First-principles data

* Lu substitutional at the W site of freestanding single-layer 2H-WS$_2$: HSE (remark: not checked against measurements) neutral-state formation energy with hcp lutetium and body-centred cubic tungsten as the reference phases 0.96 eV